First-principles data

According to PBE, ordered In0.75Ga0.25Sb (Cm) (-0.5% biaxial strain in the (001) plane) has an energy difference ΔE with respect to the unstrained lattice of 0.340 meV per atom and a mean in-plane normal stress in the tension-positive convention of -0.315 GPa. According to r2SCAN, ordered Ge0.75Si0.25 (C2/m) has a computed Eg of 0.55 eV. At the PBEsol level, Cu3Ni (Cmmm) (+2.4% biaxial strain in the (100) plane) shows a d_max from Cu to its first coordination shell of 2.573 Å and an out-of-plane strain normal to (100) of -1.827 %. According to PBE, cubic SrF2 (Fm-3m) has a minimum optical phonon frequency ω_min at the Γ point (imaginary modes negative) of 195.3 1/cm, an ε∞ (isotropic average) of 2.215, a static refractive index n(0) averaged over directions of 1.488 and an extraordinary minus ordinary refractive index of 0.000. Experiment gives SrF2 (Fm-3m) an electronic permittivity of 2.08 (fluorite) and a refractive index of 1.43 (single crystal, at 1064 nm). According to PBEsol, LiInSe2 (Pna21) has a ΔEf of -0.84 eV/atom. According to MACE-MPA-0 (machine-learned potential), a 2D sheet of MoTe2 (-0.8% biaxial strain in its plane) has an energy difference ΔE with respect to the unstrained lattice of 1.353 meV per atom and an avg. in-plane σ2D (tension > 0) of -0.754 N/m. At the PBE level, NbRe3S4Se4 (P3m1) shows a computed Eg of 0.00 eV. According to r2SCAN, a 2D sheet of ordered Hf0.75Zr0.25Se2 (+3% uniaxial strain along a shortest lattice vector) has a harmonic mean of the directional hole effective masses of 0.200 m₀.